DFT results

| compound | space group | case | functional | density of states within about 0.2 eV of the Fermi energy [states/eV per atom] |
|---|---|---|---|---|
| orthorhombic Ni6Al2BiSb | Pmm2 | on the lattice of Ni6In2BiSb | SCAN | 0.596 |